Simulation summary

r²SCAN run on m-HfO2, Ni at an interstitial site, charge state 0 (remark: such values missed their lab check, which had only other elements; the frozen core may make Hf's shifts 10 to 20% too large) finished: initial-state Hf 4f binding-energy shift from the perfect crystal (one atom 4.8 Å from the defect's centre) = -0.18 eV